With r²SCAN, we obtain for Sr2Pd2Zn3 (#12) a unit-cell edge length a of 10.99 Å, a b-axis length of 4.120 Å, a length of lattice vector c of 7.553 Å, a ρ of 6.358 g/cm³, a mean nearest-neighbour distance of 2.723 Å and a β angle of the conventional unit cell of 116.9 deg.
Calculations on the (110) surface plane of hafnium germanate (#141) (t_film = 11.8 Å) with r2SCAN+D3(BJ)-ATM yield a VBM depth below vacuum of 8.14 eV.
Calculations on Sn-site Mg in IrSn (#164) (1/18 substitution) with SOGGA11 (remark: doubtful: it includes the strain energy of another functional's geometry) yield a substitution energy E_sub of 0.97 eV.
With r2SCAN+D3(BJ)-ATM+SOC, we obtain for a sheet of In2SeS (Pmn21) (2 layers) a cleavage energy E_cl of 0.21 J/m².
Calculations on V3Ga2N (#213) with mBEEF yield a DOS within ~0.4 eV of E_F of 0.590 states/eV per atom.
Calculations on 1T-vanadium disulfide with HISS yield a net magnetic moment μ of 0.33 Bohr magnetons per atom.
With r²SCAN, we obtain for a neutral As-on-Sb antisite defect in La6Sb2AsTe3 (#2) (36-atom simulation cell) a DOS within ~0.4 eV of E_F of 0.444 states/eV per atom.
Calculations on Ge-site Sb in ordered WGe0.5Si1.5 (#11) (1/4 substitution) with r²SCAN yield a unit-cell edge length a of 4.598 Å, a b-axis length of 4.612 Å, a length of lattice vector c of 7.997 Å, a mean distance between the dopant and its 10 nearest neighbours of 2.728 Å and a relative change in volume per atom of 2.263 %.
Calculations on the (110) surface of Mn2TiS4 (C2/m) (9.4 Å film) with optB86b-vdW yield a work function of 5.17 eV.
With OFR2, we obtain for YTaAl (P4/nmm) a DOS within ~0.4 eV of E_F of 0.846 states/eV per atom.
With LDA, we obtain for the (110) surface plane of Rb2Cd2SSe2 (#12) (t_film = 12.2 Å) a VBM depth below vacuum of 4.23 eV.
Calculations on Zr-site Hf in ScZrPd6 (#123) (1/4 substitution) with PBEsol yield a substitution energy E_sub of -0.19 eV.
Calculations on the (100) surface of CeAu4Zn2 (I4/mmm) (6.9 Å film) with mBEEF yield a net magnetic moment μ of 0.17 Bohr magnetons per atom.
With PET-OMat-S (machine-learned potential), we obtain for ordered LaIn0.5Ga0.5 (#225) a heat of formation of -0.52 eV atom⁻¹.
Calculations on Fe5Al4Si (#123) with r²SCAN yield a net magnetic moment μ of 0.27 Bohr magnetons per atom.
Calculations on the (001) surface plane of SrYCuSe3 (#11) (t_film = 8.7 Å) with PBEsol yield a surface energy γ of 0.41 J/m².
Calculations on the (100) surface plane of SrIr2In2 (#139) (t_film = 9.0 Å) with PBEsol yield a work function of 4.02 eV.
Calculations on the (001) surface of Ti2Nb (I4/mmm) (8.7 Å film) with LDA yield a work function of 3.57 eV.
Calculations on Ba8Sb3AsH4 (#107) with HSE06 yield a heat of formation of -1.02 eV atom⁻¹.
Calculations on a neutral Pt vacancy (site 2 of 2) in HfPt3Se8 (P-3m1) (36-atom cell) with r2SCAN+D3(BJ) yield a mean radial displacement of the defect's first coordination shell (positive outward) of 0.060 Å and a largest displacement magnitude among host-lattice atoms of 0.295 Å.
With r²SCAN, we obtain for Ga-site Zn in chalcopyrite silver gallium selenide (1/10 substitution) a unit-cell edge length a of 6.000 Å, a length of lattice vector c of 11.02 Å, a mean distance between the dopant and its 4 nearest neighbours of 2.442 Å and a relative change in volume per atom of -0.298 %.
With PBEsol, we obtain for Sc4Co2Au (R-3m) (remark: without LO-TO splitting) a top zone-centre optical mode of 267 cm^-1.
With r²SCAN, we obtain for the (10-11) surface plane of Ca5Pb3 (#193) (t_film = 10.4 Å) a VBM depth below vacuum of 2.90 eV.
Calculations on Pt8PdAl2 (#12) with HISS yield a calculated band gap E_g of 0.00 eV.